Computed values

Crystal	Space group	System	Theory	Electronic DOS in a window of about ±0.2 eV centered on the Fermi energy [states/eV per atom]	Near-E_F spin polarization [%]	max. atomic spin moment m_s [μ_B]	Local orbital moment on the most magnetic species [μ_B]	Total energy per atom referenced to zero strain [meV atom⁻¹]	Average in-plane stress (σ_xx + σ_yy)/2 (tensile > 0) [GPa]
Fe₇Al	I4/mmm, tetragonal	under biaxial strain of +2.4% in the (001) plane	DFT-r2SCAN	0.591	-42.16	2.731	0.044	9.626	5.064